Hf(OiPr)4 adsorbed on hydroxylated α-Al2O3(0001), with 15.3 bridging OH per nm², coverage 0.73 per nm², intact by r2SCAN+rVV10 -> shortest Hf(adsorbate)-O(surface) bond length 2.29 Å, minimum H-bond length, surface O-H···O (H···acceptor distance) 1.79 Å, largest Hf-O bond length change upon adsorption 0.090 Å, largest C-O bond length change upon adsorption 0.021 Å
HfCl4 adsorbed on W(110)-(2×1)-O with 0.5 ML O in threefold hollows, coverage 0.88 per nm², intact by rev-vdW-DF2 (remark: partly dissociated, with a bond stretched by over 18%; at best metastable, as a reacted form is lower in r2SCAN+rVV10) -> shortest Hf(adsorbate)-O(surface) bond length 2.09 Å
HfCl4 on unpassivated RuO2(110), coverage 0.85 per nm², intact by vdW-DF2 (remark: partly dissociated, with a bond stretched by over 18%) -> shortest Hf(adsorbate)-O(surface) bond length 2.12 Å
Hf(OEt)4 adsorbed on amorphous SiO2 with 4.1 OH per nm², coverage 0.34 per nm², intact by r2SCAN+rVV10 (remark: one small patch, and a learned potential made the glass; the surface is metastable, as it has a lower form; at best metastable, as a reacted form is lower in r2SCAN+rVV10) -> shortest Hf(adsorbate)-O(surface) bond length 2.37 Å, minimum H-bond length, surface O-H···O (H···acceptor distance) 1.53 Å, largest Hf-O bond length change upon adsorption 0.085 Å, largest C-O bond length change upon adsorption 0.038 Å
HfCl4 on unpassivated IrO2(110), coverage 0.83 per nm², intact by rev-vdW-DF2 (remark: partly dissociated, with a bond stretched by over 18%; the thin slab distorts; at best metastable, as a reacted form is lower in r2SCAN+rVV10) -> shortest Hf(adsorbate)-O(surface) bond length 2.10 Å
HfCp(NMe2)3 adsorbed on Mo(110), with half a layer of O in threefold hollows (2×1), coverage 0.89 per nm², intact by vdW-DF2 (remark: at best metastable, as a reacted form is lower in r2SCAN+rVV10) -> shortest Hf(adsorbate)-O(surface) bond length 2.23 Å